Calculated properties

Formula, Symmetry, Theory, Result
Am3Si4, Immm, r2SCAN meta-GGA, Am-projected spin moment magnitude from a calculation with spin-orbit coupling 6.18 Bohr magnetons; total spin moment (SOC included) 7.51 μB per formula unit
Li2BaNb2O7, C2/m, r2SCAN meta-GGA, electron mass parallel to the a-axis 0.38 mₑ; me* along b 0.43 mₑ
Ba2NdRuO6, Fm-3m, r2SCAN shifted to the HSE06 gap, "linear absorption coefficient (direct transitions, 589 nm) 0.00 per μm; ideal PCE at 0.5 μm absorber thickness (direct transitions only) 5.1 %"
Rh2MoO6, P4_2/mnm, r2SCAN meta-GGA, DOS at EF 0.27 per eV per atom
ScPt9Ga2, P4/mmm, r2SCAN meta-GGA, PDOS(EF) of scandium 3d orbitals per eV per atom of Sc 0.13; PDOS(EF) of platinum 5d orbitals per eV per atom of Pt 0.77; PDOS(EF) of gallium 4s orbitals per eV per atom of Ga 0.028; PDOS(EF) of gallium 4p orbitals per eV per atom of Ga 0.067
NaCd2InTe4, I-42m, r2SCAN+rVV10, electron effective mass for density of states calculations 0.14 mₑ; NC (300 K) 1.4e+18 cm^-3; energy distance from the lowest conduction band to the next 1.38 eV; effective mass of a hole (m*h) 0.67 mₑ; density of states effective mass of holes 0.72 mₑ; effective valence band density of states (300 K) 1.5e+19 cm^-3
CrOF, P2_1/c, r2SCAN+U, mean atoms-in-molecules (AIM) charge on Cr 1.93 e; mean atoms-in-molecules (AIM) charge on O -1.16 e; mean atoms-in-molecules (AIM) charge on F -0.77 e
C8H6BrNS2, P21, r2SCAN+rVV10, theoretical Eg (direct) 3.33 eV